Computed values

Formula	Symmetry	System	Method	Remark	Result
HfO2/SiO2 on Si0.5Ge0.5(001) strained to Si	-	mean line of the regular O atoms inside the amorphous HfO2 in a stack	HSE06 ΔSCF	one small model of the interface; the alloy is an ordered stand-in; includes this model's interface dipole	O 1s line position on the binding-energy scale (Si0.5Ge0.5 VBM at zero, calibrated to one measured line) 531.11 eV
N-on-O substitution close to the Al2O3/GaN(0001) heterointerface	-	z = 0.8 Å into the a-Al2O3 from interface 1, GaN Ga face (0001) against amorphous Al2O3, coordinated by 2 Al and 1 Ga	hybrid DFT (HSE06)	one site in one model; this method missed its lab check	(0/-1) charge transition level above the a-Al2O3 VBM 1.81 eV; separation between the amorphous Al2O3 conduction-band edge and the 0/-1 trap level, EC − Et 3.63 eV
amorphous oxide with a metal composition of In:Ga:Zn = 3:2:1	-	In atom (bonded to 6 O; 2.60 Å from the defect) at interstitial H (charge -1; as a hydroxyl; nearest metals Ga at 2.6 Å, Ga at 2.6 Å, In at 2.6 Å, Ga at 2.6 Å and In at 2.7 Å)	DFT (r2SCAN)	not checked against measurements; a learned potential made the glass; it may ionize in a larger cell; metals trap two of the electrons, and in HSE06 such forms are almost never as stable as charge +1; without the cell's charged background, about 0.2 eV higher per unit of positive charge; with the core hole its sign may differ	In 1s BE shift (initial state only) vs. mean In BE of the defect-free film -0.09 eV; defect-induced initial-state shift in the In 1s binding energy of the same atom 0.09 eV
A-lanthana	-	carbon substitutional on oxygen, charge 0, spin 1, on the O site with 6 La at a mean 2.73 Å, about C2h symmetry, nucleus: O with 4 La at 2.34 to 2.44 Å, 5.07 Å from the atom with the most spin, mean of 4 alike	r2SCAN on HSE06 geometries	-	e²qQ/h for ¹⁷O -0.44 MHz; local spin population from Voronoi analysis 0.010 electrons
HfZrO4 (HZO)	#7	nitrogen substitutional on oxygen paired with a titanium substitutional on hafnium, polar orthorhombic phase, Hf and Zr in alternate (001) planes, charge 0, spin 1/2, on the O site with 2 Hf and 1 Zr at a mean 2.11 Å, about C1 symmetry, nucleus: Hf with 6 O at 2.03 to 2.27 Å and 1 N at 2.26 Å, 2.26 Å from the atom with the most spin	DD-PBE0 on HSE06 geometries	this charge is never the stable one	local spin population from Voronoi analysis -0.006 electrons
m-hafnia	-	calcium substitutional on hafnium paired with a tungsten substitutional on hafnium, ground-state configuration in each charge state	DD-r2SCAN	the supercell may bias an open shell's anisotropy; not checked against measurements	∂E^f/∂ε_biax, (001) plane, tensile ε > 0, q = -1, EF = VBM -89 meV/%; slope of defect formation energy vs. tensile strain, uniaxial stress along [100], charge -1, Fermi level at the valence band edge -70 meV/%
WH2(O)F2···AlH2F product complex formed by gas-phase ligand exchange between WH(O)F3 and AlH3	-	S = 0	PW6B95-D3(BJ)//ωB97X-D3(BJ) (ωB97X-V for some structures)	not checked against measurements	enthalpy relative to the separated reactants at 298 K -233.9 kJ/mol
cubic zinc blende Al0.75Sc0.25N with As replacing 4.17% of the anions	-	cell and ions relaxed to zero stress, single Al36Sc12N46As2 SQS cell	r2SCAN+rVV10	-	Al effective coordination number 3.8; d_mean(Al), bond length 1.912 angstrom; Sc effective coordination number 4.0; d_mean(Sc), bond length 2.082 angstrom; N effective coordination number 3.8; d_mean(N), bond length 1.938 angstrom
hydroxylated wz-ZnO(0001) (5.6 μ-OH nm⁻²)	-	surface Zn atom (bonded to 4 O; 1.3 Å below the adsorbate-free surface's top heavy atom; one of 2 alike) beside intact adsorbed SiH2Cl2, adsorbed at an areal density of 0.92/nm²	r2SCAN ΔSCF on r2SCAN+rVV10 geometries	its lab check passed, but had no case like this; the slab has an unscreened polarization field; the slab's own field lowers the top's lines by roughly 0.2 eV against the substrate's; its calibration, in a metal, may not carry over; at best metastable, as a reacted form is lower; a bond of the surface opens	Zn 2p3/2 binding energy (referenced to the vacuum level of the adsorbate-free surface, calibrated to one measured line) 1024.44 eV
Mo (molybdenum)	#229	solute Pd on the (110) surface, non-reconstructed (5 4 -1) slab, steps ∥ [1-11], 11.5 Å terraces, 8.1 Å of step per Pd atom	DFT (PBEsol)	the same calculation in r2SCAN+rVV10 missed its lab check	step binding energy (most stable step site vs. most stable terrace site, positive if the step is favored) 0.30 eV; change in step energy per unit length on moving Pd from the terrace to the step -37 meV/Å; log₁₀(θ_step/θ_terrace) for the most favorable step and terrace sites in the dilute Boltzmann limit at 25 °C 5.1; log₁₀(θ_step/θ_terrace) for the most favorable step and terrace sites in the dilute Boltzmann limit at 200 °C 3.2; log₁₀(θ_step/θ_terrace) for the most favorable step and terrace sites in the dilute Boltzmann limit at 400 °C 2.3
α-quartz silica	-	germanium substitutional on silicon paired with a copper interstitial defect, ground-state configuration in each charge state	HSEsol	the supercell may bias an open shell's anisotropy; not checked against measurements	min eig(Pij), elastic dipole tensor, q = +2, EF − E_VBM = 0 (positive for expansion) -2.8 eV; elastic dipole tensor, middle principal component, q = +2, EF at VBM, positive if the defect expands the lattice -1.2 eV; largest elastic dipole eigenvalue at charge +2, Fermi energy at the valence-band maximum (positive if the lattice expands) 3.8 eV
isolated Ni adatom on Ag(111) under 1.5% biaxial tensile strain	-	-	DFT (PBEsol)	the same calculation in r2SCAN+rVV10 missed its lab check on metal adatoms	energy of adsorption from the free atom (negative for stable adsorption) -3.057 eV
adsorbed CH3CH2OH → adsorbed CH2CH2OH + adsorbed H on Ru(0001) bearing 1.9 adsorbed chd per nm²	-	1.59 nm² cell, chd: 1,3-cyclohexadiene	harmonic transition-state theory on rev-vdW-DF2	this method missed its lab check on clean surfaces' barriers	log10 k_fwd (s⁻¹) at 200 °C 5.4; log10 k_fwd (s⁻¹) at 300 °C 6.5; log10 k_fwd (s⁻¹) at 400 °C 7.4; 300 °C reverse rate constant per site at unit coverages, log10(k/s⁻¹) 5.0
Al (aluminum)	#225	sulfur interstitial defect, lowest-energy site, S coordinated by 4 Al, S from H2S with H2 released	PBEsol on rescaled r2SCAN geometries	not checked against measurements	dissolution energy neglecting zero-point vibrations 1.78 eV; solution energy E_sol with r²SCAN ZPE 1.71 eV
amorphous Al2O3 surface with 7.2 fluorine atoms per square nanometer	-	etch step *AlF + *O + HF(g) + HF(g) → *AlF-F + *O-H + HF(g) (HF splitting its H-F bond over AlF and O, with a second HF as the proton's relay), one Al at the site, pre-reaction Al–F 1.78 Å, Al–O 1.80/1.88/1.88/1.88 Å, 1.11 nm² supercell	r2SCAN+rVV10	not checked against measurements; one patch of a glass that a learned potential made; one site of one small amorphous model; other bonds change too; the surface is metastable, as it has a lower form	ΔE_rxn (separated reactants → separated products, best site found) -1.40 eV
Al-terminated θ-CuAl2(001) precovered with 2.2 hfac per nm², with Al(CH3)2Cl adsorbed	-	1.83 nm² cell, hfac: hexafluoroacetylacetonate	r2SCAN+rVV10//rev-vdW-DF2	the same calculation in rev-vdW-DF2 missed its lab check on clean surfaces; the layer rearranges into a lower form than its reference; the layer has a lower arrangement that the search missed; the search may have missed a lower arrangement of the layer	ΔE_ads (negative for stable adsorption) -1.23 eV
initially bare rutile GeO2(110), after adsorbing 8.4 HCl per nm²	-	1.07 nm² cell	HSE06//r2SCAN+rVV10	sensitive to the slab's thickness	highest occupied state of the slab's upper half relative to the vacuum level -7.75 eV; E_CBM − E_vac for the slab's top half -5.13 eV
dimerized Si(100) (2×1) with a monolayer of H, one on each dimer atom	-	Cl atom (in Cl4HMo; bonded to Mo; 2.3 Å above the adsorbate-free surface's top heavy atom; one of 3 alike) of reacted MoOCl4 (split into Cl4Mo (on H) and O (on Si)), adsorbed at an areal density of 0.85/nm²	HSE06 ΔSCF on r2SCAN+rVV10 geometries	its lab check passed, but had no case like this; other products may be lower	Cl 2p3/2 binding energy (referenced to the vacuum level of the adsorbate-free surface, calibrated to one measured line) 203.79 eV
W(110)-(2×1)-O (θ = 1/2, 3-fold hollow sites)	-	surface W atom (bonded to O and 10 W, and to C of the adsorbate; 1.1 Å below the adsorbate-free surface's top heavy atom; one of 2 alike) beside the adsorbed product of the step AlMe3 → AlMe2* + Me*, adsorbed at an areal density of 0.88/nm²	r2SCAN ΔSCF on r2SCAN+rVV10 geometries	its lab check passed, but had no case like this; the product may have lower forms	W 4f7/2 binding energy (referenced to the Fermi level, calibrated to one measured line) 31.58 eV; W 4f7/2 relative binding energy (substrate line set to zero) 0.19 eV; initial-state W 4f7/2 chemical shift referenced to the substrate signal 0.28 eV; screening component of the substrate-referenced tungsten 4f7/2 binding-energy shift -0.09 eV
O-site F in amorphous In-Ga mixed oxide ([In]:[Ga] = 2:1)	-	O site with original O–In bond lengths of 2.12, 2.15, 2.24 and 2.26 Å, EF at the CBM, referenced to ½F2 and ½O2	DFT (r2SCAN)	a learned potential made the glass; not checked against measurements; one site in one model; it settled at another place or with other bonds; includes a lasting rearrangement of the glass	defect formation energy E^f[X^q] for q = +1 -1.79 eV
NiCp(NO) adsorbed on Al/Ni-terminated NiAl(110) precovered with 3.0 (Cp) per nm²	-	slab area 1.64 × 10⁻¹⁴ cm² per cell	optB88-vdW//rev-vdW-DF2	the same calculation in rev-vdW-DF2 missed its lab check on clean surfaces	ΔE_ads (negative for stable adsorption) -1.93 eV
O vacancy with added NH near the interface of nitrided SiO2 on the polar faces of 4H-SiC	-	0.9 Å from interface 1 on the nitrided amorphous SiO2 side, Si face (0001) of 4H-SiC	hybrid DFT (HSE06)	one site in one model; the passivant doesn't stay bonded at the defect; its rebonding leaves an atom further out short of a bond; this method missed its lab check	isotropic Si-29 hyperfine coupling constant of the atom with the largest spin density, charge state +1 -519.8 MHz
layer of F adatoms on Al-terminated Al3Ti(110)	-	5.7 at./nm² of F	r2SCAN+rVV10 on rescaled rev-vdW-DF2 geometries	the same calculation in rev-vdW-DF2 missed its lab check on pure metals	average F adsorption energy referenced to gaseous HF less half a H2 molecule, negative if exothermic -1.70 eV
gas-phase addition W((CH3)3CN)2(N(CH3)2)2 + HCl → W((CH3)3CNH)((CH3)3CN)(N(CH3)2)2Cl	-	-	PBE0-D3(BJ)//ωB97X-D3(BJ)	not checked against measurements	singlet TS enthalpy relative to isolated reactants (T = 298 K) -45.9 kJ/mol